Computed values

RuCoCu, thin film exposing the (101̄0) face, roughly 9 Å in thickness, outermost Cu sites occupied by Ni | DFT (PBEsol) | computed E_gap 0.00 eV
Pt₃SeS₅, Sb_Pt (next to 6 S) in a sheet, site fraction 1/9 | rev-vdW-DF2 (remark: doubtful: it includes the strain energy of another functional's geometry) | substitution energy E_sub 0.81 eV
InYGa [P-62m] | DFT (PBEsol) | ΔHf -0.56 eV/atom
Cd₂OSe(1 0 0) surface [Pnma, no. 62], 15.0 Å thick | r2SCAN meta-GGA | ionization potential (IP) 5.03 eV